Simulation summary

| crystal | space group | system | functional | remark | result |
|---|---|---|---|---|---|
| A15 V3Ge | Pm-3n | Sb substituting for Ge, 1 in 8 | MACE-MPA-0 (machine-learned potential) | - | substitution energy 0.9 eV |
| tetragonal Cd₂Zn₃Se₅(100) slab | I-4m2 | 6.1 Å film | DFT (r2SCAN) | - | surface energy 0.4 J/m2 |
| monoclinic Hf₂ZrNi₄Si₄ | C2/m | neutral Si monovacancy (VSi) (6-fold site), 33-atom cell | r2SCAN+rVV10 | doubtful: a label or description may not fit the structure that was computed | density of states within about 0.4 eV of the Fermi level 0.414 states/eV per atom |
| Ti5Ge3 | P63/mcm | Au substituting for Ti (15-fold site), 1 in 20 | DFT (PBEsol) | - | density of states within about 0.4 eV of the Fermi level 0.730 states/eV per atom |
| monoclinic V₂RuIrRh₈ | C2/m | - | hybrid DFT (HSE06) | - | energy of formation -0.3 eV/atom |
| tetragonal Ag₂Cu₃(101) slab | P4/nmm | 11.3 Å film | vdW-DF-cx | - | calculated band gap 0.0 eV |
| hexagonal Zr₆Co₃RuSn₆ | P-6 | - | PET-OMat-S (machine-learned potential) | - | bulk modulus 112 GPa |
| tetragonal SnGeSe₄ | P-42c | - | DFT (PBEsol) | - | bulk modulus 21 GPa |
| tetragonal Nb₂PtSi₂ | P4/mbm | neutral Si monovacancy (VSi), 30-atom cell | hybrid DFT (HSE06) | - | density of states within about 0.4 eV of the Fermi level 0.396 states/eV per atom |
| tetragonal FePtPdNi | I-4m2 | - | BEEF-vdW | - | density of states within about 0.2 eV of the Fermi level 0.936 states/eV per atom; mean Fermi velocity 2.790 10⁵ m/s; spin polarisation near the Fermi level -56.74 %; largest spin moment on one atom 3.047 μB |
| TiRu₃Al₂ | - | (010) thin film, about 13 Å thick ({110} on the underlying cubic axes), with Ag for the outermost Al | DFT (LDA) | - | density of states within about 0.2 eV of the Fermi level 0.992 states/eV per atom |
| monoclinic ScBiSb₂Se₆ | Cm | ultrathin sheet, 1 layer | HISS | - | calculated smallest direct gap 2.046 eV; hole mass (harmonic mean over directions) 0.808 m_e |